When trigonal Se (P3121) is calculated with HSE06+D3, the photon energy at which the absorption coefficient reaches 10 μm⁻¹ is 2.592 eV, the reflectivity at 589 nm is 24.29 %, the refractive index n (λ = 589 nm) is 2.943, the extinction coefficient at 589 nm is 0.000, the refractive index n (λ = 193 nm) is 1.892 and the extinction coefficient at 193 nm is 0.965. In experiments on it, the refractive index is 2.5 (in the basal plane, 300 K). We ran HSE on LuInGe₂O₇ (C2/m) and found that its photon energy at which the absorption coefficient reaches 10 μm⁻¹ is 5.720 eV, its reflectivity at 589 nm is 8.937 %, its refractive index n (λ = 589 nm) is 1.853, its extinction coefficient at 589 nm is 0.000, its refractive index n (λ = 193 nm) is 2.187 and its extinction coefficient at 193 nm is 0.269. When the rubidium indium bismuth bromide Rb₂InBiBr₆ (Fm3̄m) (cell parameters taken from Rb₂InBiI₆) is calculated with M06-2X, the photon energy at which the absorption coefficient reaches 10 μm⁻¹ is 4.729 eV, the reflectivity at 589 nm is 7.838 %, the refractive index n (λ = 589 nm) is 1.778, the extinction coefficient at 589 nm is 0.000, the refractive index n (λ = 193 nm) is 1.948 and the extinction coefficient at 193 nm is 1.011. We ran r²SCAN on W3MoO12 (I4mm) (+2.4% uniaxial strain along [100], other dimensions held) and found that its photon energy at which the absorption coefficient reaches 10 μm⁻¹ is 1.988 eV, its reflectivity at 589 nm is 24.81 %, its refractive index n (λ = 589 nm) is 2.879, its refractive index n (λ = 193 nm) is 1.437 and its extinction coefficient at 193 nm is 0.898. We ran GGA-PBEsol on orthorhombic PbCsBr₃ (ε_[010] = -0.8%, uniaxial) and found that its photon energy at which the absorption coefficient reaches 10 μm⁻¹ is 3.665 eV, its reflectivity at 589 nm is 15.68 %, its refractive index n (λ = 589 nm) is 2.311, its extinction coefficient at 589 nm is 0.000, its refractive index n (λ = 193 nm) is 1.138 and its extinction coefficient at 193 nm is 0.800. We ran LAK on SiSe₂ (Ibam) (at p = 4 GPa) and found that its photon energy at which the absorption coefficient reaches 10 μm⁻¹ is 3.515 eV, its reflectivity at 589 nm is 20.36 %, its refractive index n (λ = 589 nm) is 2.645, its extinction coefficient at 589 nm is 0.000, its refractive index n (λ = 193 nm) is 3.057 and its extinction coefficient at 193 nm is 1.740. When Sc₄P₂SbAsO₁₆ (Immm) (ε_[010] = +1.2%, uniaxial) is calculated with r²SCAN, the photon energy at which the absorption coefficient reaches 10 μm⁻¹ is 5.044 eV, the reflectivity at 589 nm is 12.63 %, the refractive index n (λ = 589 nm) is 2.103, the extinction coefficient at 589 nm is 0.004, the refractive index n (λ = 193 nm) is 2.260 and the extinction coefficient at 193 nm is 0.939. When CsTaN2O8 (C2/m) is calculated with TASK, the photon energy at which the absorption coefficient reaches 10 μm⁻¹ is 4.266 eV, the reflectivity at 589 nm is 9.466 %, the refractive index n (λ = 589 nm) is 1.889, the extinction coefficient at 589 nm is 0.000, the refractive index n (λ = 193 nm) is 1.551 and the extinction coefficient at 193 nm is 0.417.